DFT results

1. C at the Σ3(111)[1-10] coherent twin boundary in fcc Ir, interstitial solute, 5.21×10¹⁴ atoms/cm²: PBEsol + Landauer transport (remark: the same calculation in r2SCAN missed its lab check on pure metals' clean boundaries; the solute hardly binds there; the solute's site lies off the boundary plane; may not be converged) solute contribution to the specific grain boundary resistance 0.162 fΩ m², RA 0.258 fΩ m², average electron reflection coefficient 33.1 %, Landauer–Büttiker conductance per unit area 1.282 ×10¹⁵ S/m²